- yavapaiite-type BaMoP2O8, +1% equibiaxial strain in (001): PBEsol longest distance from P to its first shell of neighbours 1.565 Å, strain normal to the (001) plane -0.834 %
- BaZr3O6 (P4/mmm), lattice parameters set to BaTi3O6 values: PBEsol (remark: doubtful: the cells may be in different spin or electronic states, so their differences needn't come from the stated change) density of states within about 0.2 eV of the Fermi level 0.471 states/eV per atom
- natrite (Na2CO3): mBJ mean electron effective mass 3.44 m_e
- SiGeS4 (P2_1): MACE-MPA-0 (machine-learned potential) shear modulus (Hill average) 14.13 GPa, Young's modulus (Hill average) 35.64 GPa, Poisson's ratio (Hill average) 0.261, longitudinal speed of sound in a polycrystal 4.159 km/s, transverse speed of sound in a polycrystal 2.364 km/s, elastic Debye temperature 267.4 K